{"formula": "clean InP(110) surface with an adsorbed Zn_6 cluster", "case": "most stable structure that is 3D or stands on the surface", "xc": "r2SCAN+rVV10", "shortest Zn-Zn distance within the cluster [Å]": 2.37, "shortest distance to a surface P atom [Å]": 2.31, "net Bader charge on the cluster [e]": 1.27, "net Hirshfeld spin moment on the cluster [μB]": 0.0, "adhesion energy against the free cluster frozen in this shape (positive if bound) [eV]": 6.23}
{"formula": "bare WC(0001), ending in W", "case": "ordered monolayer of the thiol C8H18S (R-SH → RS* + ½ H2, R = octyl), 4.55 molecules per square nanometre, with 1 in the computational cell", "xc": "r2SCAN+rVV10 on rev-vdW-DF2 geometries", "remark": "this kind of calculation missed its lab check; such changes were mostly too negative", "change in work function on coating [eV]": -2.55}
{"formula": "Hf0.5Zr0.5O2/SiO2/Si(001)", "case": "Hf atom (bonded to 5 O at 1.89 to 2.17 Å; 2.9 Å from the defect's centre; 2.8 Å into the amorphous Hf0.5Zr0.5O2 from the SiO2/Hf0.5Zr0.5O2 interface nearest the channel's lower face) at interstitial H (charge +1; 4.9 Å into the amorphous Hf0.5Zr0.5O2 from the SiO2/Hf0.5Zr0.5O2 interface nearest the channel's upper face) in a stack", "xc": "HSE06 hybrid DFT", "remark": "one small model of the interface", "intrinsic-atomic-orbital (IAO) charge of Hf (ground state) [e]": 1.58}
{"formula": "polar orthorhombic (Pca21) HfO2 with Gd on 6.25% of the cation sites and compensating vacancies on 1.56% of the O sites", "case": "(111) film at -2% biaxial strain, one quasi-random Hf30Gd2O63 cell, uniform polarization reversal with oxygen crossing the cation planes, through Pbcm", "xc": "r2SCAN+rVV10", "remark": "not checked against measurements", "switching barrier [meV per formula unit]": 145.9, "energy of the reversed state relative to the start, with the dopants left in place [meV per formula unit]": 9.0, "spontaneous polarization (half the charge switched along c) [μC/cm²]": 65.5, "spontaneous polarization (normal to the film) [μC/cm²]": 39.0}
{"formula": "GaP (F-43m) with Zn on 1.56% of the Ga sites (3.9×10²⁰ cm⁻³)", "case": "periodic array of neutral dopants, at the undoped r2SCAN lattice, no spin-orbit coupling", "xc": "TASK on r2SCAN geometries", "remark": "not checked against measurements", "number of free holes per dopant": 1}
{"formula": "ordered Hf0.5Zr0.5O2", "sg": "P-1", "case": "tantalum in an interstitial position, chemically ordered alloy", "xc": "DD-RSH-CAM", "distance from the Ta atom to its nearest neighbour, O (charge -1) [Å]": 2.08}
{"formula": "bond-breaking step CH3OH* → CH3O* + hydrogen adatom on ruthenium (0001) with a preadsorbed C2H5 density of 5.9 nm⁻²", "case": "in-plane cell area 1.02 nm²", "xc": "RPBE//rev-vdW-DF2", "remark": "it binds differently on the clean surface", "energy of the transition state less that on the clean surface, both relative to the gas [eV]": 0.90}
{"formula": "CH3F adsorbed on Al-terminated Ni2Al3(10-11)", "xc": "optB88-vdW//rev-vdW-DF2", "remark": "the same calculation in rev-vdW-DF2 missed its lab check on binding energies", "harmonic free energy of adsorption at 10 Pa (200 °C) [eV]": 0.64, "harmonic free energy of adsorption at 10 Pa (300 °C) [eV]": 0.84, "harmonic free energy of adsorption at 10 Pa (400 °C) [eV]": 1.04}
{"formula": "pre-reactive complex of the gas-phase protonolysis reaction Mo(N(CH3)2)4 + N2H4 -> Mo(N(CH3)2)3(NH2NH) + HN(CH3)2", "case": "singlet spin state", "xc": "ωB97X-D3(BJ)", "entropy at 298 K and 1 bar relative to the separated reactants [J/(mol K)]": -179.8, "total Hirshfeld charge on the first reactant's atoms [e]": -0.11}
{"formula": "TiSi2", "sg": "Cmcm", "case": "isolated [001] nanowire with a diameter of 0.45 nm, made, 4 atoms per unit cell, composition TiSi3, T = 300 K, transport along the wire axis", "xc": "PBEsol on rescaled r2SCAN geometries", "remark": "not checked against measurements; partly reconstructed from the ideal cut", "ballistic conductance (Fermi level shifted by -0.2 eV) [G₀]": 2.17, "ballistic conductance (Fermi level shifted by -0.1 eV) [G₀]": 2.44, "ballistic conductance (Fermi level shifted by +0.1 eV) [G₀]": 1.94, "ballistic conductance (Fermi level shifted by +0.2 eV) [G₀]": 2.53}
{"formula": "gallium zinc oxide (amorphous, 1 Ga per 5 Zn)", "case": "Zn atom (bonded to 4 O at 1.95 to 2.09 Å), pristine structure from quench run 4", "xc": "LAK on r2SCAN geometries", "remark": "such values missed their lab check; a learned potential made the glass; the sign means little, as η is near 1", "quadrupole coupling C_Q of ⁶⁷Zn [MHz]": 8.2}
{"formula": "aqueous H2O2 oxidation, with HF participating, of the Ge–Si bond in a cluster mimicking SiGe (GeH2(OH)-SiH3)", "case": "3 extra explicit H2O, preassociated etchant at 1 mol/L, multistep oxidation", "xc": "ωB97M-V/SMD//B3LYP-D4", "remark": "this method missed its lab check; ωB97M-V's barriers for Ge and SiGe are far above those from measured etch rates", "gas-phase electronic part of the Gibbs energy barrier at 25 °C [kJ/mol]": 9.7, "continuum solvation part of the Gibbs energy barrier at 25 °C [kJ/mol]": 19.4, "zero-point part of the Gibbs energy barrier at 25 °C [kJ/mol]": 3.4, "thermal enthalpy part of the Gibbs energy barrier at 25 °C [kJ/mol]": 3.5, "entropic (-TΔS) part of the Gibbs energy barrier at 25 °C [kJ/mol]": 42.7}